diamond-cubic Ge, N at a substitutional site complexed with N at a substitutional site, lowest formation energy configuration for each q by hybrid DFT (HSE06) -> relaxation volume of the defect with charge 0 -39.5 Å3, strain derivative of the formation energy in charge state 0 under tensile biaxial strain in the (001) plane 232 meV/%, lowest slope of formation energy vs. tensile strain among defect orientations, uniaxial stress along [110], charge 0 11 meV/%, strain sensitivity of the defect formation energy under [110] uniaxial tensile stress, signed maximum over orientations (q = 0) 216 meV/%
RhSi (space group Pnma), vacancy-mediated Rh self-diffusion, matrix self-diffusion, conventional cell with b < a < c by DFT (r2SCAN) -> relaxation volume in the lowest-energy state -4.1 Å3, defect relaxation volume in the saddle-point configuration 1.8 Å3